Computed values

Task: estimate the LDA result for Nb2GaC MAX phase (space group P63/mmc).
Answer: DOS within ~0.2 eV of EF 0.416 states/eV per atom